Computed values

[PBEsol] TaSi3C4 (P3m1): mass density = 5.761 g/cm3, avg. NN distance r_NN = 1.916 Å, a = 3.145 Å, c = 10.54 Å, average of the 4 shortest interatomic distances from the Ta site = 2.061 Å
[SevenNet-0 (machine-learned potential)] Sc5GaN6 (C2/m), +4.5% shear strain between [001] and [010]: energy relative to the unstrained structure = 7.226 meV atom⁻¹, shear stress = 4.593 GPa
[MACE-MPA-0 (machine-learned potential)] FeSb3 (Im-3), +3% shear strain between [110] and [001]: energy relative to the unstrained structure = 2.594 meV atom⁻¹, shear stress = 1.158 GPa
[PBEsol] TaSbO5 (Amm2, no. 38): formation enthalpy = -2.11 eV atom⁻¹
[LDA] Ga4Al2SbPAs4 (C2, no. 5): electron effective mass = 0.05 m_0
[SevenNet-0 (machine-learned potential)] Sn2GeSi5 (P-42m, no. 111): average volume per atom = 23.8 Å3/atom
[LDA] InS, two-dimensional (2D) nanosheet, uniaxial strain of +1.5% in the sheet plane, transverse to the shortest primitive vector, no Poisson relaxation: electron effective mass = 0.22 m_0
[HSE06@PBE] LiBeP (P4/nmm, no. 129): theoretical E_gap = 1.82 eV
[PBE0@PBE] GeSi3O8 (Immm, no. 71), [010], [100] shear strain component = +2.25%: theoretical E_gap = 6.66 eV
[PBEsol] β-quartz SiO2, ε_[1-100] = +1.5%, uniaxial: mean transverse strain ε_trans = -0.492 %
[PBEsol] tetragonal Nb4N3, biaxially strained by -1.2% in the (001) plane: average volume per atom = 11.4 Å3/atom
[PBE] LuMn4Al8 (I4/mmm, no. 139), under 2 GPa pressure: electronic density of states near the Fermi level (within about 0.4 eV) = 0.646 states/eV per atom
[PBE] CaCdAlSi2 (P3m1, no. 156): mass density = 3.455 g/cm3, avg. NN distance r_NN = 2.686 Å, a = 4.259 Å, c = 7.211 Å, average of the 6 shortest interatomic distances from the Ca site = 3.073 Å
[SevenNet-l3i5 (machine-learned potential)] Pb2Zn5S6Se (R3m, no. 160): formation enthalpy = -0.64 eV atom⁻¹
[PET-OMat-S (machine-learned potential)] Ti2HfMoC4 (P2/m, no. 10), ε_[001] = +2.4%, uniaxial: average volume per atom = 10.9 Å3/atom
[PBE] MgCd3Zn4O8 (P3m1, no. 156), ε_[0001] = +0.5%, uniaxial: energy relative to the unstrained structure = 0.130 meV atom⁻¹, σ_uniaxial (tensile > 0) = 0.644 GPa
[revTPSS] Al2TeSe (R3m, no. 160), [11-20], [0001] shear strain component = +0.75%: theoretical minimum vertical band gap = 1.590 eV
[PBE+D3(BJ)] MoTiSe4 (P-6m2, no. 187): mass density = 6.271 g/cm3, avg. NN distance r_NN = 2.540 Å, a = 3.356 Å, c = 12.48 Å, average of the 6 shortest interatomic distances from the Ti site = 2.537 Å
[PBEsol] BaSrF4 (P4/mmm, no. 123): theoretical minimum vertical band gap = 6.459 eV
[PBEsol] Pb5SSe2Te2 (R3m), +2.4% biaxial strain in the (0001) plane, other dimensions held: harmonic mean of the directional hole effective masses = 0.128 m_0, energy relative to the unstrained structure = 11.37 meV atom⁻¹, mean in-plane stress σ_∥ (positive = tensile) = 2.461 GPa
[PBE] AuMnP (P-62m, no. 189), at the lattice parameters of CuMnP: theoretical E_gap = 0.00 eV
[PBE] HfTiO4 (P-4m2, no. 115): average volume per atom = 10.8 Å3/atom
[LAK] SnWSe5 (I4mm, no. 107): electronic density of states near the Fermi level (within about 0.2 eV) = 0.403 states/eV per atom
[PBEsol] In4Al2P3N3 (Cm, no. 8): formation enthalpy = -0.21 eV atom⁻¹